First-principles data

When geikielite (magnesium titanium trioxide) (R-3) is calculated with DFT-r2SCAN, the high-frequency relative permittivity is 4.34.